DFT results

According to DFT-PBE, the (110) surface of β-Sn (I41/amd) (8.4 Å film) (remark: doubtful) has an average DOS within approximately ±0.2 eV of the Fermi level of 0.654 states/eV per atom.
At the MACE-MPA-0 (machine-learned potential) level, anatase-type O2Zr shows a stiffness matrix element C44 of 10.73 GPa, a Poisson's ratio ν_H in the Hill approximation of 0.410, an aggregate compressional wave velocity V_P of 6.495 km/s, a transverse elastic wave velocity in the polycrystal of 2.534 km/s and a Debye temperature Θ_D from the average sound velocity of 346.8 K. When O2Zr (phase not stated) is measured, the Poisson's ratio is 0.31 (engineering ceramic), the longitudinal speed of sound is 7020 m/s (ceramic, sample density 5.70 g/cm3) and the transverse speed of sound is 3660 m/s, or 3.66 km/s (ceramic, sample density 5.70 g/cm3).
According to DFT (r2SCAN), a neutral vanadium vacancy in Si3Ti3V2 (P63/mcm) (32-atom host supercell) has an average DOS within approximately ±0.4 eV of the Fermi level of 0.623 states/eV per atom.
At the PET-OMat-S (machine-learned potential) level, a Ge substitutional on As in AlAs (I-4m2) (-1% biaxial strain in the (001) plane, 1/27 doping) shows a substitution energy E_sub of 1.56 eV.
According to RPBE, a (10-10)-oriented surface of CoCu (P63/mmc) (film thickness 4.3 Å) has a calculated bandgap energy of 0.00 eV.
According to DFT (r2SCAN), Sb substituting for Sn in Si4Sn3Ge (P-43m) (8.33% Sb) has an average DOS within approximately ±0.4 eV of the Fermi level of 0.229 states/eV per atom.
At the DFT (r2SCAN) level, a (010)-oriented surface of AlAsIn2Sb2 (Imm2) (film thickness 19.8 Å) shows an ionisation energy of 4.78 eV.
According to DFT (r2SCAN), a sheet of GeSb2Se4 (remark: doubtful) has an ionisation energy of 4.92 eV.
At the DFT-PBEsol level, ZrV2Si6 (C222) shows an E_form of -0.55 eV/atom.
According to LAK, Rh has an average DOS within approximately ±0.4 eV of the Fermi level of 1.293 states/eV per atom.
According to HSE03, an O substitutional on F in F6NiRb2 (Fm-3m) (16.7% O doping) has a calculated energy of the lowest unoccupied state relative to the highest occupied state of 0.573 eV, a total spin magnetic moment of the cell of 1 μB and a largest atomic spin magnetic moment of 0.830 μB.
According to DFT-PBE, a (110)-oriented surface of Co2Cu (I4/mmm) (film thickness 9.0 Å) has a work function φ of 4.68 eV.
According to DFT-PBE, a N substitutional on O (site 2 of 2) in BaO3Zr (Cmmm) (16.7% N-doped, under +0.8% (110) epitaxial strain) has a lattice parameter a of 5.978 Å, a lattice constant b of 6.027 Å, a c-axis length of 4.262 Å, an average distance from the dopant site to its 2 nearest neighbors of 2.159 Å and a relative change in mean atomic volume of 0.513 %.
At the MACE-MPA-0+D3(BJ) (machine-learned potential) level, a (110)-oriented surface of zinc-blende SZn (F-43m) (film thickness 5.8 Å) shows an E_surf of 0.74 J/m^2.
At the r2SCAN+rVV10 level, a Mn substitutional on In in AsIn (P3m1) (1-in-18 replacement) shows a total spin magnetic moment of the cell of 4 μB and a largest atomic spin magnetic moment of 3.851 μB.
At the DFT (LDA) level, a (001)-oriented surface of Ge2O6Ti (C2) (film thickness 11.6 Å) shows an ionisation energy of 8.62 eV.